HSE06 predicts that an interfacial O-vacancy–NH complex at the monoclinic HfO2(001)/amorphous SiO2 interface (0.2 Å from interface 1, on the monoclinic HfO2 side) (remark: one site in one model; the defect moves or rebonds away from this site; not checked against measurements) has a passivation reaction energy (negative if exothermic) exchanging atoms with N2 molecules and H2 molecules (Fermi level at mid-gap of monoclinic HfO2) of 0.23 eV and a passivation reaction energy (negative if exothermic) from NH3, releasing H2 (Fermi level at mid-gap of monoclinic HfO2) of 1.35 eV.